Calculations on a Cl atom (in AlCl2; bonded to Al, and to Ir of the surface) of the adsorbed product of the step AlCl3 → AlCl2* + Cl* on bare Ir(111) slab (coverage 0.98 per nm²) with r2SCAN+rVV10 (remark: the product may have lower forms) yield a bond length Cl-Al of 2.24 Å, a bond length Cl-Ir (to the surface) of 2.49 Å and a height above the adsorbate-free surface's top heavy atom of 2.6 Å.

Calculations on the gas-phase reaction As(SMe)3 → As(SMe)2 + SMe with ωB97M(2)//PBE0-D3(BJ) (remark: not checked against measurements) yield a bond dissociation enthalpy at 298 K of 242.5 kJ/mol.

With HSE06 on r2SCAN geometries, we obtain for a Ga atom (bonded to 4 O at 1.82 to 1.90 Å) (the higher in coupling of 2 such) in amorphous InGaZnO4 with a low mass density of 5.53 g cm⁻³ (defect-free, quenched sample 7) (remark: such values missed their lab check; a learned potential made the glass) a quadrupole coupling C_Q of ⁷¹Ga of -18.8 MHz.

With rev-vdW-DF2, we obtain for the dissociation of MoF6* into MoF5* and F* on the Si-terminated (112) surface of tetragonal MoSi2 precovered with 9.7 F atoms/nm² (1.24 nm² cell) (remark: this method puts whole depositions too far uphill; the surface itself rearranges; the layer rearranges into a higher form than its reference, and a lower one may exist; an adsorbed state may be short-lived; it may split as it lands; may include a further rebuilding of the surface) a reaction energy (each species adsorbed separately) of 0.14 eV.

Calculations on beta-AlLi (space group Fd-3m) with r2SCAN (remark: not checked against measurements) yield a product ρλ of resistivity and mean free path (constant mean free path) of 42.1 ×10⁻¹⁶ Ω m².

Calculations on the 5-cation-layer unsupported (011) slab of polar Pmn2_1 HfO2 (indexed on a 3.4 × 5.1 × 3.8 Å cell, 1×2 cell, with 1 × (O²⁻ added on the positive face and O²⁻ taken off on the negative face) per 87 Å² cell) with PBEsol on r2SCAN+rVV10 geometries (remark: not checked against measurements; includes the effect of the field from its faces' net charge; it may have no barrier to the lower form; rough, as the bare film leaves this phase; only metastable) yield an energy change from the bare film (per pair of charges put on the faces, negative if favorable) of 4.017 eV.

Calculations on the gas-phase reaction cyclo[C(CH2CH3)(SiH3)CHCHCHCH] → EtCp + SiH3 with a collision-limit estimate on CCSD(T)//PBE0-D3(BJ) with Lindemann falloff (remark: not checked against measurements) yield a log10 of an upper bound on the rate constant in s⁻¹ (300 °C, in 100 Pa of N2) of -6.5.

With scalar-relativistic r2SCAN, we obtain for an isolated V⁰–Cs⁰ atom pair (lowest electronic state found, spin-unrestricted) a net number of unpaired spins (0.7 Å apart) of 0.00, a net number of unpaired spins (0.8 Å apart) of 0.00, a net number of unpaired spins (0.9 Å apart) of 0.00, a net number of unpaired spins (1 Å apart) of 2, a net number of unpaired spins (1.1 Å apart) of 2 and a net number of unpaired spins (1.2 Å apart) of 4.

With r2SCAN+rVV10, we obtain for a surface O atom (bonded to Si, and to Hf of the adsorbate; 0.2 Å below the adsorbate-free surface's top heavy atom) beside the adsorbed product of the step O-H* + HfCp(NMe2)3 → O-Hf(C5H5)(NMe2)2* + HNMe2 on (101) face of alpha-cristobalite SiO2 carrying 4.9 hydroxyls per square nanometre as single silanols (coverage 0.61 per nm²) (remark: the product may have lower forms) a bond length O-Si of 1.60 Å and a bond length O-Hf (to the adsorbate) of 1.98 Å.

Calculations on aqueous-phase scission of the germanium–silicon bond in Ge(SiH3)(OH)2-SiH3 (a molecular model for SiGe) by NH3 (3 further explicit waters, etchant at 1 mol/L, direct path with no adduct) with LC-ωPBE-D3(BJ)/SMD//B3LYP-D4 (remark: this method missed its lab check; ωB97M-V's barriers for Ge and SiGe are far above those from measured etch rates) yield a Gibbs energy barrier at 25 °C (largest rise from the reactants or any minimum reached first) of 151.6 kJ/mol and a log10 of the Eyring rate per bond in s⁻¹ (25 °C, 1 mol/L of etchant) of -13.8.

With PBEsol, we obtain for the band of the antisymmetric N-H stretch of weakly hydrogen-bonded NH2 bonded to Al (6 modes per cell) on AlN(0001) with NH3 on one quarter of the topmost Al atoms and NH2 on all the others (1.0 nm² cell) (remark: the slab has an unscreened polarization field) a mean length of the stretching bonds of 1.024 Å.

With r2SCAN+rVV10 on rescaled rev-vdW-DF2 geometries, we obtain for the Ge_Ti defect 1.3 Å beneath the Al-terminated (110) surface of Al3Ti (Ge relaxes off the site) (remark: the same calculation in rev-vdW-DF2 missed its lab check on pure metals) a substitution energy (Ge taken from solid Ge, Ti returned to solid Ti) of 2.32 eV and a segregation energy (from the like site 4.0 Å deep, negative if this site is favored) of 0.00 eV.

With B2GP-PLYP-D3(BJ)//ωB97X-D3(BJ), we obtain for gaseous Mo(iPrCp)H2 (name: dihydrido(isopropylcyclopentadienyl)molybdenum) (remark: not checked against measurements) a vertical ionization energy of 7.48 eV, an adiabatic ionization energy (the cation is rearranged) of 6.27 eV and a vertical electron affinity of 0.69 eV.

Calculations on a F interstitial in bixbyite In2O3 (space group Ia-3) (charge -1, atom: O with 4 In at 2.09 to 2.32 Å and 1 F at 2.45 Å, 2.4 Å from the defect) with r2SCAN yield a Bader charge of O (ground state) of -1.27 e and a change in the Bader charge of O (from the perfect crystal) of 0.02 e.

With ωB97M-V/SMD//B3LYP-D4 with no outer waters, we obtain for the aqueous conversion of [CeF2(H2O)6]⁺ (dodecahedral, doublet) to [CeF2(H2O)5]⁺ (pentagonal bipyramidal, doublet) (balanced by liquid water) (remark: not checked against measurements) a standard Gibbs energy change at 25 °C of 3.5 kJ/mol.

With HSE06 on r2SCAN+rVV10 geometries, we obtain for the 8-formula-unit anatase TiO2 cell containing 1 Lu_Ti and 1 F_O (lowest arrangement found, stress-free) (remark: the same calculation in r2SCAN+rVV10 missed its lab check; these methods wrongly put other TiO2 phases below rutile) an energy relative to the rutile phase of -96.8 meV per formula unit.

With HSE06, we obtain for H on O's site in a stack of orthorhombic Hf0.5Zr0.5O2 between W(001) electrodes with 6.0 more O per nm² (1.2 Å from the electrode's outer plane at interface 1, at a site bonded to 1 W + 2 Zr, 7.5×10¹³ per cm²) (remark: one site in one model; the defect moves or rebonds away from this site; includes another atom's leaving its site; includes a wider rearrangement of the stack; only its sign was checked against measurements) a shift of the electron barrier (positive if the effective work function rises) of -0.09 eV.

With RPBE, we obtain for O grain boundary diffusion along the Σ9 (221)[1-10] symmetric tilt boundary in fcc Rh (remark: the same calculation in r2SCAN missed its lab check) an energy of the substitutional O above the most stable state of O there of 0.36 eV and an energy of the interstitial O above the most stable state of O there of 0.00 eV.

With PBE0-D3(BJ)//ωB97X-D3(BJ), we obtain for the reactant complex of the gas-phase reaction Si(CH3)3(NHSi(CH3)3) + HOSiH2OSiH2OH → Si(CH3)3(OSiH2OSiH2OH) + Si(CH3)3(NH2) (singlet; second reactant: a molecular model of a pair of neighbouring silanols; surface modeled: silica) (remark: not checked against measurements) an enthalpy at 298 K relative to the separated reactants of -51.3 kJ/mol.

With LAK + Boltzmann transport with a constant mean free path, we obtain for Nb4BaO6 (space group P4/mmm) (r2SCAN structure) (remark: the same calculation in r2SCAN missed its lab check) an apparent carrier density from the size of the mean Hall coefficient at 295 K of 5.14 ×10²² cm⁻³ and a Hall mobility at 295 K per nm of mean free path of 0.482 cm²/(V s).

Calculations on the N/Cu(100) adsorption system (θ_N = 1/4 ML) with r2SCAN+rVV10 (remark: the added element's arrangement is assumed) yield a work function of 5.04 eV.

With r2SCAN-D4//ωB97X-D3(BJ), we obtain for the oxidative addition reaction RhCl(CO)2 + HI → RhHClI(CO)2 in the gas phase (remark: the same calculation in ωB97M-V missed its lab check on transition metals' reaction enthalpies) a reaction enthalpy at 298 K of -76.6 kJ/mol.

With PBEsol on r2SCAN+rVV10 geometries, we obtain for perovskite (SrTiO3)_4 containing 3 substitutional Ba at Sr positions (lowest arrangement found, (111) film at -2% biaxial strain, space group Pm, pseudocubic axes a ≤ b ≤ c) (remark: this method missed its lab check; for one orientation of the dopants) an optical permittivity along a of 6.27, an optical permittivity along b of 6.24 and an optical permittivity along c of 6.24.

Calculations on *CHC(O)O → *CC(O)O + *H over Mo(321) with r2SCAN+rVV10//rev-vdW-DF2 (remark: the same calculation in rev-vdW-DF2 missed its lab check) yield an activation barrier from the adsorbed reactant of 0.45 eV.

With r2SCAN+rVV10, we obtain for a C atom (bonded to 3 F and C) of intact adsorbed CF3COOH on hydroxylated α-Al2O3(0001) (15.3 bridging OH/nm²) (coverage 0.73 per nm²) (remark: partly dissociated, with a bond stretched by over 18%) a shortest bond length C-F of 1.33 Å, a longest bond length C-F of 1.35 Å, a bond length C-C of 1.55 Å and a height above the adsorbate-free surface's top heavy atom of 4.4 Å.

Calculations on CsCl-type ZnLa (r2SCAN structure) with LAK (remark: the lattice has imaginary phonons at 295 K in one or more functionals) yield a product ρλ of resistivity and mean free path (constant mean free path) of 12.5 ×10⁻¹⁶ Ω m².

With PBEsol on rescaled r2SCAN geometries, we obtain for cleavage along a (111) plane doped with Sn at Si sites in Si (space group Fd-3m) (1.95 Sn per nm² or 1 per 4 primitive cells of the plane, neutral cell, cut between atomic planes 2.36 Å apart) (remark: not checked against measurements; may depend on the slab's thickness; less certain, as the guest may lift the face's reconstruction) a change in the relaxed work of separation per Sn atom (its segregation energy from the crystal to the new surface, negative if it embrittles) of -0.71 eV, a relative change in the relaxed work of separation (from the pure crystal's) of -7.9 % and a relaxed work of separation (both faces together) of 2.61 J/m².

With transition-state theory on r2SCAN+rVV10, we obtain for the reaction [C2F3O2]* + Hf(NMe2)4 → NMe2* + [C2F3O2]Hf(NMe2)3 (Hf(NMe2)4 = tetrakis(dimethylamido)hafnium) at a full inhibitor layer of CF3COOH (bound by CF3COOH + NH2* → C2O2F3* + NH3; 3.4 per nm²) on amorphous Si3N4 surface with 4.3 NH2 nm⁻² and 4.3 NH nm⁻² (1.16 nm² cell, gas at 10 Pa) (remark: not checked against measurements; an unconfirmed saddle; its edge-sharing tetrahedra may be unusually reactive; one patch of a glass that a learned potential made; the slab has a lower form; with estimated vibrations) a log10 of the prefactor of the reaction from the adsorbed state in s⁻¹ (250 °C) of 9.2 and a log10 of the rate constant of the reaction from the adsorbed state in s⁻¹ (250 °C) of -16.1.

Calculations on a single Ag_Si defect 2.7 Å beneath the Si-terminated IrSi(011) surface (axes b < a < c) with RPBE on rescaled rev-vdW-DF2 geometries (remark: the same calculation in rev-vdW-DF2 missed its lab check on pure metals) yield a substitution energy (Ag taken from solid Ag, Si returned to solid Si) of 3.57 eV.

With ωB97M-V/SMD//B3LYP-D4, we obtain for the first intermediate in the aqueous cleavage of the Si-N bond of Si(SiH3)(NH2)2-NHSiH3 (a cluster model of silicon-rich nitride) by HF with H3O⁺ (3 further explicit waters, etchant at 1 mol/L, its parts already together, associative path; at this point: adduct) a Si-N Wiberg bond order (bond to the leaving group) of 0.84, an intrinsic atomic orbital charge on the central Si of 1.41 e, an intrinsic atomic orbital charge on the leaving N of -1.16 e and a Si-F Wiberg bond order (new bond) of 0.46.

With LAK on r2SCAN geometries, we obtain for a Zn atom (bonded to 4 O; 3.13 Å from the defect) at interstitial H (charge -1; as H on metal; nearest metals Zn at 1.7 Å, In at 2.0 Å, In at 2.6 Å, Zn at 3.0 Å and Ga at 3.1 Å) in amorphous indium gallium zinc oxide with an atomic ratio of In:Ga:Zn = 5:1:6 (remark: such values missed their lab check; a learned potential made the glass; usually not the lowest form at this charge) a quadrupole coupling C_Q of ⁶⁷Zn of 32.2 MHz.

Calculations on a Si vacancy adjacent to C-site F in 4H-SiC (4H polytype, charge 0, spin 1/2, on the hexagonal site of C and the quasi-cubic site of Si, about C1 symmetry, nucleus: C with 4 Si at 1.87 to 1.90 Å, 2.93 Å from the atom with the most spin) with HSE06 yield an isotropic ¹³C hyperfine coupling a of 15.4 MHz, an axial ¹³C hyperfine coupling b (A∥ = a + 2b) of 3.12 MHz, a net spin on the atom (in its Voronoi cell) of 0.028 electrons, a net s spin on the atom (in its PAW sphere) of 0.003 electrons and a net p spin on the atom (in its PAW sphere) of 0.016 electrons.